DFT results

Calculations on Ga on the Si site near the a-SiO2/a-InGaZnO4 heterointerface (interface model 2) (distance to interface 1 = 2.8 Å, in a-SiO2, O coordination number 4) with HISS (remark: one site in one model; a metastable level in HSE06; the same calculation in HSE06 missed its lab check) yield an ε(0/-1) − E_VBM, a-InGaZnO4 of 1.05 eV.